First-principles data

## Hf6MnTe2 (P-62m)
r²SCAN results
formation energy: -0.39 eV per atom

## Fr₃(B₁₂H₁₂)I (R3̄m)
r²SCAN results
nearest neighbours (B–H): 1.20 Å
nearest neighbours (Fr–H): 3.26 Å
nearest neighbours (Fr–I): 3.75 Å

## Hf₂Zr (Cmcm)
r²SCAN results
mean Bader basin volume (Hf): 23.7 Å³
mean Bader basin volume (Zr): 20.8 Å³

## ThCr2Si2-type BaPd₂As₂
r²SCAN results
field gradient Vzz (Ba): -1.67 ×10²¹ V/m²
field gradient's asymmetry (Ba): 0.00
quadrupole coupling size (Ba): 9.56 MHz
highest NQR line (Ba): 4.78 MHz
field gradient Vzz (As): 15.9 ×10²¹ V/m²
field gradient's asymmetry (As): 0.00